Simulation summary

GGA-PBEsol predicts that Ba3N2 (tribarium dinitride) [R-3c, rhombohedral] (remark: without LO-TO splitting) has a top zone-centre optical mode of 348 1/cm.